DFT results

Calculations on the (20-1) surface of Bi3TeS6 (P21/m) with r2SCAN+rVV10 yield a surface energy of 0.31 J m⁻².
With r2SCAN+rVV10, we obtain for the (102) facet of tetragonal BaTl₂Sb (P4mm) a surface energy of 0.57 J m⁻².
Calculations on the (201) facet of tetragonal CaCu₄P₂ (P4₂/mnm) with r2SCAN yield a surface energy of 1.11 J m⁻².
With r2SCAN+rVV10, we obtain for the (130) facet of orthorhombic Ca₃Bi₂O (Pbam) (remark: perhaps lowered by a distortion) a surface energy of 0.68 J m⁻².